DFT results

We ran r2SCAN+rVV10 on I6Pu2Tl in P-31m and found that its magnetization is 0.31 T.
When CdCl9Cr2K3 in P-3m1 is calculated with r2SCAN+U+rVV10, the magnetization is 0.25 T and the degree of spin polarisation at the Fermi energy is 100 %.